First-principles data

compound & space group & system & functional & remark & result \\
\hline
SiCl3CH3 bound to the silicon-terminated (10-11) face of hexagonal-phase MoSi2 & - & - & rev-vdW-DF2 & - & ZPE change on adsorption 0.01 eV; net Bader charge of the adsorbate -0.04 e; ΔΦ upon adsorption (1 adsorbate per 1.07 nm²) -0.08 eV; highest-frequency harmonic mode of the adsorbate 3036 cm^-1 \\
scandium nickel silicide Sc3Ni4Si4 & Immm & r2SCAN structure, axes a < b < c & PBEsol + Boltzmann transport with a constant mean free path & not checked against measurements & transverse ordinary magnetoresistance Δρ/ρ0 (three-axis mean, B × mean free path = 100 T·nm) 2.4 %; transverse ordinary magnetoresistance Δρ/ρ0 (three-axis mean, B × mean free path = 1000 T·nm) 53 %; orbital magnetoresistance with field parallel to current (average of three axes, B times mean free path = 100 T nm) 1.2 %; orbital magnetoresistance with field parallel to current (average of three axes, B times mean free path = 1000 T nm) 21 % \\